Calculated properties

crystal, space group, functional, remark, result
Ca₂Ru₃CuGe₄, P4̄m2, DFT (r2SCAN), -, Ca 3d projected DOS at the Fermi level (states/eV per Ca atom) 0.26; Ru 4d projected DOS at the Fermi level (states/eV per Ru atom) 1.05; Cu 3d projected DOS at the Fermi level (states/eV per Cu atom) 0.20; Ge 4s projected DOS at the Fermi level (states/eV per Ge atom) 0.041; Ge 4p projected DOS at the Fermi level (states/eV per Ge atom) 0.29
C₁₂H₁₀Cl₂N₂Zn, P1̄, r2SCAN+rVV10, -, effective mass mn* for electrons 4° away from the a axis 3.0 m0; electron effective mass at 28° from the normal to the ac plane 5.8 m0; conduction-band effective mass at 6° from [011] 48 m0
Na₂Mn₂VSe₄, C2/m, DFT (r2SCAN), -, DOS effective mass md* of the conduction band 7.4 m0; effective density of states in the conduction band at room temperature 5e+20 cm^-3; separation between the lowest conduction band and the next one of the same spin 0.03 eV; hole effective mass mh* 6.8 m0; hole density-of-states effective mass 11 m0; effective density of states for holes at room temperature 9.4e+20 cm^-3
Ag₃ZrBr₂Cl₆, C2/m, r2SCAN+rVV10, -, EFG Vzz (Zr) -2.39 ×10²¹ V/m²; quadrupole asymmetry parameter for zirconium 0.94; modulus of the zirconium nuclear quadrupole coupling e²Qq/h 10.2 MHz; position of the highest-frequency peak in the zirconium NQR spectrum 2.72 MHz; EFG Vzz (Br) -29.3 ×10²¹ V/m²; quadrupole asymmetry parameter for bromine 0.87
C10H20N2O2, P-1, r2SCAN+rVV10, -, atomic volume 8.1 Å³ per atom
ordered Sr₀.₂₅Ca₀.₇₅VO₃, Pm, hybrid DFT (HSE06), -, calculated energy gap 1.68 eV
TaW₅Mo₄, P4/mmm, DFT (r2SCAN), "metallic, and in good metals electrons carry most of the heat", B/G ratio 2.12; longitudinal wave speed cL 5.54 km s⁻¹; shear wave velocity 2.98 km s⁻¹; mean sound speed 3.33 km s⁻¹; characteristic Debye temperature Θ 393 K; minimum lattice thermal conductivity 1.0 W m-1 K-1
SrSeO3, P21/m, DFT (r2SCAN), -, shortest Se–O bond length 1.70 Å; shortest Sr–O bond length 2.62 Å